cubic Zr6GaSn [Pm-3, #200] by r2SCAN meta-GGA => interband ε2 (3 eV) 12, interband ε2 (5 eV) 8.2
monoclinic Rb3PaU2As6 [C2/m, #12] by r2SCAN+rVV10 => electron density of states mass 20 m_e, effective density of conduction states at 300 K 2.3e+21 per cm³, distance to the next conduction band of its spin 0.00 eV, hole mass 2.4 m_e, hole density of states mass 7.4 m_e, effective density of valence states at 300 K 5.1e+20 per cm³